compound & symmetry & case & theory & remark & result \\
\hline
GaCuO$_2$ & R3m & - & rev-vdW-DF2 & - & electronic density of states near the Fermi level (within about 0.2 eV) 0.378 states/eV per atom \\
FeCoNi & P3m1 & (11-20) surface, 6.1 Å film & DFT (PBEsol) & - & electronic density of states near the Fermi level (within about 0.2 eV) 1.232 states/eV per atom; spin polarization near the Fermi level -70.33 %; maximum atom-resolved spin moment 2.898 μ_B \\
Zn$_2$PdTi & P4/mmm & - & DFT (PBEsol) & - & electronic density of states near the Fermi level (within about 0.2 eV) 0.803 states/eV per atom; mean Fermi speed 3.439 10⁵ m/s \\
(0001) Ni3Sn-type InTi$_3$ surface & - & film 7.1 angstroms in thickness & r2SCAN meta-GGA & - & electronic density of states near the Fermi level (within about 0.2 eV) 2.029 states/eV per atom \\
(1 0 0) MoW$_2$Si$_6$ surface & Fmmm & film 4.6 angstroms in thickness & DFT (PBE) & - & electronic density of states near the Fermi level (within about 0.2 eV) 0.567 states/eV per atom \\
Ni & - & (10-10) film, about 9 Å thick & DFT (PBE) & - & electronic density of states near the Fermi level (within about 0.2 eV) 1.891 states/eV per atom; spin polarization near the Fermi level -81.16 %; maximum atom-resolved spin moment 0.702 μ_B \\
B33 ZrNi & Cmcm & - & revPBE & - & electronic density of states near the Fermi level (within about 0.2 eV) 0.700 states/eV per atom; mean Fermi speed 3.039 10⁵ m/s \\
(1 0 0) InGa$_2$AsSb$_2$ surface & I$\bar{4}$m2 & film 11.0 angstroms in thickness & DFT (PBEsol) & - & electronic density of states near the Fermi level (within about 0.2 eV) 0.389 states/eV per atom \\
rock-salt InSe & Fm-3m & (110) surface, 4.2 Å film & DFT-LDA & - & electronic density of states near the Fermi level (within about 0.2 eV) 0.544 states/eV per atom \\
(0 1 0) AlRe$_2$Y$_2$Sb surface & Amm2 & film 4.2 angstroms in thickness & DFT (PBEsol) & - & electronic density of states near the Fermi level (within about 0.2 eV) 0.831 states/eV per atom \\
Ti3CoPd2Ge3 & Amm2 & (010) surface, 11.5 Å film & WC & - & electronic density of states near the Fermi level (within about 0.2 eV) 0.742 states/eV per atom \\
(1 0 0) GaRu$_3$ surface & I4/mmm & film 3.7 angstroms in thickness & DFT (PBEsol) & - & electronic density of states near the Fermi level (within about 0.2 eV) 0.852 states/eV per atom \\
NbSe2 & P63/mmc & - & DFT (PBEsol) & - & electronic density of states near the Fermi level (within about 0.2 eV) 0.915 states/eV per atom \\
(1 1 1) Cu3Au-type Rh$_3$Hf surface & - & film 6.8 angstroms in thickness & AM05 & - & electronic density of states near the Fermi level (within about 0.2 eV) 1.200 states/eV per atom \\
(11$\bar{2}$0) GaInTe$_2$ surface & R$\bar{3}$m & film 6.4 angstroms in thickness & DFT (PBEsol) & - & electronic density of states near the Fermi level (within about 0.2 eV) 0.293 states/eV per atom \\
(0 0 1) tetragonal MoO$_2$ surface & - & film 6.4 angstroms in thickness & DFT (PBEsol) & - & electronic density of states near the Fermi level (within about 0.2 eV) 0.325 states/eV per atom \\
(1 0 0) Al$_3$Cu$_2$Ag surface & C2 & film 9.1 angstroms in thickness & r2SCAN meta-GGA & doubtful & electronic density of states near the Fermi level (within about 0.2 eV) 0.333 states/eV per atom \\
HfSi & P63/mmc & (10-10) surface, 12.9 Å film & DFT (PBE) & - & electronic density of states near the Fermi level (within about 0.2 eV) 0.267 states/eV per atom \\
(0 1 0) PtIrSi$_2$ surface & P2$_1$/m & film 7.2 angstroms in thickness & LDA (VWN) & - & electronic density of states near the Fermi level (within about 0.2 eV) 0.428 states/eV per atom \\
AlCaSi & - & slab cut parallel to the (11$\bar{2}$0) plane, thickness ≈ 10 Å, indices referred to the ordered cell & DFT (PBEsol) & - & electronic density of states near the Fermi level (within about 0.2 eV) 0.467 states/eV per atom \\
(1 1 0) Heusler Pd$_2$LiGe surface & Fm$\bar{3}$m & film 4.2 angstroms in thickness & r2SCAN meta-GGA & - & electronic density of states near the Fermi level (within about 0.2 eV) 0.410 states/eV per atom \\
(11$\bar{2}$0) PdCo surface & P$\bar{6}$m2 & film 9.3 angstroms in thickness & DFT (PBE) & - & electronic density of states near the Fermi level (within about 0.2 eV) 1.223 states/eV per atom; spin polarization near the Fermi level -75.60 %; maximum atom-resolved spin moment 2.045 μ_B \\
(3 1 1) Rh surface & - & film 6.8 angstroms in thickness & DFT (PBE) & - & electronic density of states near the Fermi level (within about 0.2 eV) 1.687 states/eV per atom \\
(1 1 1) L12 Co$_3$Ta surface & - & film 6.2 angstroms in thickness & WC & - & electronic density of states near the Fermi level (within about 0.2 eV) 1.720 states/eV per atom \\
(1 0 0) PtPdGeSi surface & Pmn2$_1$ & film 7.1 angstroms in thickness & DFT (PBEsol) & - & electronic density of states near the Fermi level (within about 0.2 eV) 0.390 states/eV per atom \\
AlAg & P$\bar{6}$m2 & - & WC & - & electronic density of states near the Fermi level (within about 0.2 eV) 0.240 states/eV per atom; mean Fermi speed 9.946 10⁵ m/s \\
rock-salt HfN & - & - & DFT (PBEsol) & - & electronic density of states near the Fermi level (within about 0.2 eV) 0.310 states/eV per atom; mean Fermi speed 10.74 10⁵ m/s \\
NbSSe & R3m & nanosheet, 3L & vdW-DF-cx & - & electronic density of states near the Fermi level (within about 0.2 eV) 0.895 states/eV per atom \\
rock-salt ScC & Fm-3m & (001) surface, 4.6 Å film & BLYP & - & electronic density of states near the Fermi level (within about 0.2 eV) 1.247 states/eV per atom \\
W & - & - & BLYP+SOC & - & electronic density of states near the Fermi level (within about 0.2 eV) 0.441 states/eV per atom; mean Fermi speed 8.104 10⁵ m/s \\
ZrTaC2 & R-3m & - & DFT-LDA & - & electronic density of states near the Fermi level (within about 0.2 eV) 0.283 states/eV per atom; mean Fermi speed 7.241 10⁵ m/s \\
(10$\bar{1}$0) NiAs-type PtSb surface & P6$_3$/mmc & film 14.6 angstroms in thickness & WC & - & electronic density of states near the Fermi level (within about 0.2 eV) 0.560 states/eV per atom \\